Simulation summary

| crystal | symmetry | method | first-step gravimetric H2 capacity [%] |
|---|---|---|---|
| orthorhombic scandium nickel silicide Sc4Ni3Si | Pmm2 | DFT-r2SCAN | 1.05 |